First-principles data

With WC, we obtain for TiO2 (space group P6222, No. 180) (remark: doubtful) a hole mass (harmonic mean over directions) of 1.676 m_e. Experimentally, TiO2 (anatase, I41/amd) has a hole mass of 0.8 m_e (298 K). With DFT-PBEsol, we obtain for Zr2Co2PSb (space group R3m, No. 160) (remark: doubtful) a hole mass (harmonic mean over directions) of 1.154 m_e. Calculations on Cd2Zn2S3Se (space group P3m1, No. 156) with revPBE yield a hole mass (harmonic mean over directions) of 0.345 m_e. With PBE+D3(BJ), we obtain for P2Se3 (space group P21/c, No. 14) (remark: doubtful) a hole mass (harmonic mean over directions) of 0.977 m_e.